DFT results

## surface obtained by adding 10.2 Cl atoms per nm² to pristine Si(100) with tilted dimers in p(2×2) order, one impact of a neutral 35 eV Ar atom, straight down the normal, aimed 1.55 Å off the Cl atom sitting 0.7 Å below the top and 1.81 Å off the Cl atom sitting 1.9 Å below the top, slab at 0 K, at the point of strongest force on the projectile
r2SCAN+rVV10 on r2SCAN geometries results
remark: not checked against measurements; one trajectory, not a mean
potential energy (relative to the slab at rest and the projectile far away): 8.70 eV

## a-Al2O3 with F (reconstructed), one impact of a neutral 35 eV Ar atom, 0° incidence, line of flight 1.32 Å from F located 0.7 Å above the top and 1.45 Å from Al located 0.5 Å under the top, surface temperature 0 K, at the frame of greatest force on the projectile
r2SCAN+rVV10 on r2SCAN geometries results
remark: not checked against measurements; one trajectory, not a mean; a learned potential made the glass
potential energy (relative to the slab at rest and the projectile far away): 10.50 eV

## β-Si3N4(0001) with 6.0 NH2 and 6.0 NH per nm², after 6.0 exchanges per nm² of NH2 for Cl, one impact of a neutral 25 eV Ar atom, incident along the normal, on a line that passes 0.08 Å from H 0.7 Å above the top and 0.49 Å from N 0.1 Å below the top, slab at 0 K, at the moment of the greatest force on the projectile
r2SCAN+rVV10 on r2SCAN geometries results
remark: not checked against measurements; one trajectory, not a mean
potential energy (relative to the slab at rest and the projectile far away): 11.58 eV

## adsorbate-free Al(111), one impact of a neutral 25 eV Ar atom, incident perpendicular to a 0 K slab, targeted 0.1 Å from the uppermost Al atom, undeflected path passing 0.10 Å from a top Al atom and 1.54 Å from one 2.5 Å below the top, at the instant of peak force on the projectile
r2SCAN+rVV10 on r2SCAN geometries results
remark: not checked against measurements; one trajectory, not a mean
potential energy (relative to the slab at rest and the projectile far away): 11.35 eV

## initially bare W(110), after adding 14.2 F per nm², one impact of a neutral 25 eV Ar atom, incident along the normal, aimed at a point 0.1 Å from the middle of the widest gap between the top atoms, on a line that passes 1.92 Å from F 1.6 Å above the top and 1.74 Å from F 1.2 Å above the top, slab at 0 K, at the moment of the greatest force on the projectile
PBEsol on r2SCAN geometries results
remark: not checked against measurements; one trajectory, not a mean
potential energy (relative to the slab at rest and the projectile far away): 15.83 eV

## a-SiO2 with F (reconstructed), one impact of a neutral 25 eV Xe atom, 0° incidence (along the normal), aimed 0.1 Å from the top Si atom, passing an F 0.8 Å above the top at 0.89 Å and an Si 0.4 Å below the top at 0.10 Å, slab temperature 0 K, at the time the force on the projectile peaks
r²SCAN results
remark: not checked against measurements; one trajectory, not a mean; a learned potential made the glass
potential energy (relative to the slab at rest and the projectile far away): 10.80 eV

## MoS2 monolayer, one impact of a neutral 25 eV N atom, 0 K slab, normal-incidence trajectory whose line lies 1.44 Å and 1.89 Å from two S atoms at the top, taken at the projectile's force maximum
r²SCAN results
remark: not checked against measurements; one trajectory, not a mean
potential energy (relative to the slab at rest and the projectile far away): 3.58 eV

## half-monolayer O on Mo(110), (2×1) structure with O in threefold-coordinated hollow sites, one impact of a neutral 50 eV Ar atom, incident at 75° from the normal, on a line that passes 1.74 Å from O 1.1 Å above the top and 1.92 Å from O 1.1 Å above the top, slab at 0 K, at the moment of the greatest force on the projectile
RPBE on r2SCAN geometries results
remark: not checked against measurements; one trajectory, not a mean
potential energy (relative to the slab at rest and the projectile far away): 7.74 eV

## bare MgO(100), one impact of a neutral 15 eV Ar atom, incident along the normal, aimed at a point 0.1 Å from the highest Mg atom, on a line that passes 0.10 Å from Mg at the top and 0.09 Å from O 2.1 Å below the top, slab at 0 K, at the moment of the greatest force on the projectile
r²SCAN results
remark: not checked against measurements; one trajectory, not a mean
potential energy (relative to the slab at rest and the projectile far away): 7.40 eV

## self-supported h-BN sheet one atomic layer thick, one impact of a neutral 25 eV Ar atom, incident along the normal, aimed at a point 0.1 Å from the middle of the widest gap between the top atoms, on a line that passes 1.35 Å from N at the top and 1.38 Å from B at the top, slab at 0 K, at the moment of the greatest force on the projectile
r2SCAN+rVV10 on r2SCAN geometries results
remark: not checked against measurements; one trajectory, not a mean
potential energy (relative to the slab at rest and the projectile far away): 12.93 eV

## initially bare monoclinic HfO2(-111), after adding 10.7 HF per nm², one impact of a neutral 25 eV Ar atom, along the surface normal, aiming point 0.1 Å from the uppermost Hf atom, trajectory missing F 1.5 Å above the top by 1.08 Å and F 0.9 Å above the top by 1.79 Å, 0 K slab, at the instant of maximum force on the projectile
RPBE on r2SCAN geometries results
remark: not checked against measurements; one trajectory, not a mean
potential energy (relative to the slab at rest and the projectile far away): 12.15 eV

## bare TiN(100), one impact of a neutral 25 eV Xe atom, incident along the normal, aimed at a point 0.1 Å from the highest Ti atom, on a line that passes 0.10 Å from Ti 0.2 Å below the top and 0.10 Å from N 2.2 Å below the top, slab at 0 K, at the moment of the greatest force on the projectile
RPBE on r2SCAN geometries results
remark: not checked against measurements; one trajectory, not a mean
potential energy (relative to the slab at rest and the projectile far away): 10.54 eV

## bare Cu(111), one impact of a neutral 5 eV Cl atom, incident along the normal, on a line that passes 0.71 Å from Cu at the top and 1.90 Å from Cu at the top, slab at 0 K, at the moment of the greatest force on the projectile
RPBE on r2SCAN geometries results
remark: not checked against measurements; one trajectory, not a mean
potential energy (relative to the slab at rest and the projectile far away): 2.41 eV

## WS2 monolayer, one impact of a neutral 35 eV Ar atom, impinging along the normal 0.1 Å from the top atom (S), path 0.10 Å from S at the top and 1.73 Å from W sunk 1.6 Å below the top, 0 K substrate, snapshot at maximum force on the projectile
RPBE on r2SCAN geometries results
remark: not checked against measurements; one trajectory, not a mean
potential energy (relative to the slab at rest and the projectile far away): 17.59 eV

## Cl-terminated Si0.5Ge0.5(100)-(2×1) (one Cl per dimer atom), one impact of a neutral 25 eV Ne atom, normal incidence, aimed 0.1 Å from the highest Si atom, on a line passing 0.64 Å from an Cl 1.9 Å above the top and 0.10 Å from an Si at the top, slab at 0 K, at the moment of greatest force on the projectile
r²SCAN results
remark: not checked against measurements; one trajectory, not a mean
potential energy (relative to the slab at rest and the projectile far away): 13.34 eV